DFT results

We ran PET-OMAD-S (machine-learned potential) on HfSnO₄ (P2₁/c) and found that its volume is 12.3 Å³/atom.